Calculated properties

| crystal | case | theory | remark | C_Q(⁷¹Ga) [MHz] |
|---|---|---|---|---|
| a-InGaZnO₄ (cooling rate 270 K/ps) | Ga atom (bonded to 4 O at 1.80 to 1.88 Å), undefected host, quenched structure no. 2 | LAK on r²SCAN geometries | such values missed their lab check; a learned potential made the glass | 13.9 |